DFT results

Ba2Ga2Al2Se7S (Cm) was studied in DFT (PBEsol), where its polycrystalline P-wave velocity equals 3.432 km/s, its S-wave velocity of the polycrystalline material equals 1.931 km/s and its Debye temperature (elastic) equals 211.6 K.
β-GaS (#194) was studied in r²SCAN+D3(BJ), where its lowest Γ-point phonon frequency excluding acoustic modes (imaginary reported as negative) equals 22.08 cm-1.
Within MACE-MPA-0 (machine-learned potential), SrMg2H6 (P4/mmm) (at 8 GPa) is found to have a lowest Γ-point phonon frequency excluding acoustic modes (imaginary reported as negative) of 114.0 cm-1.
tetragonal Ga2Al2B3As7 (#119) was studied in PET-OMAD-S (machine-learned potential), where its volume equals 18.6 Å3/atom.
Within PET-MAD-S 1.6 (machine-learned potential), monoclinic Li3PSe3S (#8) is found to have a volume of 22.0 Å3/atom.
tetragonal BaMgAsH (#129) was studied in DFT-LDA, where its formation energy per atom equals -0.97 eV/atom.
Al8NP7 (P-4m2) (at 1.5 GPa) was studied in DFT (r2SCAN), where its volume strain ε_V equals -1.464 %.
hexagonal YHf2B6 (#191) was studied in r²SCAN-L, where its formation energy per atom equals -0.86 eV/atom.
orthorhombic ordered Sc2Mo0.5W0.5N4 (#22) was studied in HISS (remark: doubtful: it includes the strain energy of another functional's geometry), where its ΔE_mix vs. Fddd Sc2WN4 and Fddd Sc2MoN4 equals 0.187 meV/atom.
monoclinic TiTa4Mo (#12) (-1.5% uniaxial strain along [100]) was studied in DFT (PBEsol), where its lowest Γ-point phonon frequency excluding acoustic modes (imaginary reported as negative) equals 103.6 cm-1.
Within DFT (r2SCAN), Sr2RuGaO6 (Fm-3m) (remark: not the ground state) is found to have a density of 6.177 g/cm3, an average nearest-neighbour interatomic distance of 2.108 Å, a lattice parameter a of 7.804 Å and a mean distance d_avg of the 6 nearest atoms from the Ga site of 1.959 Å.
Within r²SCAN+SOC, orthorhombic ZrMoW2N2 (#38) is found to have a density of states within about 0.2 eV of the Fermi energy of 0.560 states/eV per atom.